Simulation summary

GeTe2 (space group P41212, #92)
functional: evGW@r2SCAN
calculated minimum direct band gap: 1.866 eV